First-principles data

ordered Hf0.5Ti0.5SSe (P2/m, #10) | PBEsol (remark: doubtful) | density of electronic states g(E) within roughly 0.2 eV on either side of the Fermi level: 0.148 states/eV per atom